First-principles data

According to DFT (r2SCAN), ScMnNiSi2 in I-4m2 has a quadrupole coupling size (Mn) of 6.57 MHz, a highest NQR line (Mn) of 1.96 MHz, a field gradient Vzz (Ni) of 2.14 ×10²¹ V/m², a field gradient's asymmetry (Ni) of 0.63, a quadrupole coupling size (Ni) of 8.39 MHz and a highest NQR line (Ni) of 4.46 MHz.
At the r2SCAN+U level, VOF in P2₁/c, #14 shows a quadrupole coupling size (O) of 0.983 MHz, a highest NQR line (O) of 0.268 MHz, a field gradient Vzz (F) of -6.83 ×10²¹ V/m² and a field gradient's asymmetry (F) of 0.73.
At the DFT (r2SCAN) level, CsCaH2F in P4/mmm shows a quadrupole coupling size (Ca) of 1.64 MHz, a highest NQR line (Ca) of 0.352 MHz, a field gradient Vzz (H) of 0.36 ×10²¹ V/m², a field gradient's asymmetry (H) of 0.02, a quadrupole coupling size (H) of 0.025 MHz and a highest NQR line (H) of 0.019 MHz.
At the DFT (r2SCAN) level, Hf₃NiZn₂Al₃ in P6̄2m, #189 shows a quadrupole coupling size (Ni) of 7.25 MHz, a highest NQR line (Ni) of 3.63 MHz, a field gradient Vzz (Zn) of -4.06 ×10²¹ V/m², a field gradient's asymmetry (Zn) of 0.00, a quadrupole coupling size (Zn) of 12.0 MHz and a highest NQR line (Zn) of 3.59 MHz.
According to DFT (r2SCAN), VCr₂Ge in P4₂/mmc, #131 has a quadrupole coupling size (Cr) of 5.68 MHz, a highest NQR line (Cr) of 3.17 MHz, a field gradient Vzz (Ge) of -2.79 ×10²¹ V/m², a field gradient's asymmetry (Ge) of 0.56, a quadrupole coupling size (Ge) of 13.2 MHz and a highest NQR line (Ge) of 2.15 MHz.
According to r2SCAN+rVV10, BiIn₂AlS₆ in C2/c, #15 has a quadrupole coupling size (In) of 202 MHz, a highest NQR line (In) of 32.7 MHz, a field gradient Vzz (Al) of -2.30 ×10²¹ V/m², a field gradient's asymmetry (Al) of 0.48, a quadrupole coupling size (Al) of 8.16 MHz and a highest NQR line (Al) of 2.35 MHz.
According to r2SCAN+rVV10, K₂Pu₂HfTe₆ in C2/m, #12 has a quadrupole coupling size (Hf) of 279 MHz and a highest NQR line (Hf) of 53.6 MHz.
According to DFT (r2SCAN), BaCrS₂ in P4/nmm, #129 has a quadrupole coupling size (Cr) of 14.2 MHz and a highest NQR line (Cr) of 7.11 MHz.
According to DFT (r2SCAN), U2ScB6C3 in P6/mmm has a quadrupole coupling size (B) of 1.01 MHz, a highest NQR line (B) of 0.551 MHz, a field gradient Vzz (C) of -2.23 ×10²¹ V/m² and a field gradient's asymmetry (C) of 0.78.
At the r2SCAN+rVV10 level, LiCd₂AlTe₄ in I4̄, #82 shows a quadrupole coupling size (Al) of 0.453 MHz, a highest NQR line (Al) of 0.136 MHz, a field gradient Vzz (Te) of -22.1 ×10²¹ V/m² and a field gradient's asymmetry (Te) of 0.60.
According to DFT (r2SCAN), ordered Cs₁.₅Rb₀.₅CrO₄ in P3̄m1, #164 has a quadrupole coupling size (Cr) of 3.69 MHz and a highest NQR line (Cr) of 1.85 MHz.
According to DFT (r2SCAN), Cs2Ca(SeO3)2 in R-3m has a quadrupole coupling size (Ca) of 0.515 MHz, a highest NQR line (Ca) of 0.110 MHz, a field gradient Vzz (Se) of -33.4 ×10²¹ V/m², a field gradient's asymmetry (Se) of 0.00, a field gradient Vzz (O) of 13.5 ×10²¹ V/m² and a field gradient's asymmetry (O) of 0.06.
According to r2SCAN+rVV10, BaAg₂SiSe₂S₂ in Fmm2, #42 has a quadrupole coupling size (S) of 15.7 MHz and a highest NQR line (S) of 8.69 MHz.
According to r2SCAN+rVV10, Y₂SnI₂ in R3̄m, #166 has a quadrupole coupling size (I) of 40.8 MHz and a highest NQR line (I) of 12.2 MHz.
At the DFT (r2SCAN) level, TaV2B4 in Immm shows a quadrupole coupling size (V) of 2.30 MHz and a highest NQR line (V) of 0.485 MHz.
According to DFT (r2SCAN), Ti6VGa in Amm2 has a quadrupole coupling size (Ga) of 4.25 MHz and a highest NQR line (Ga) of 2.30 MHz.